compound & space group & case & theory & hole mass (harmonic mean over directions) [m_e] \\
\hline
InAl2As2Sb & I-4m2 & on the lattice of GaAl2As2Sb & r²SCAN & 0.208 \\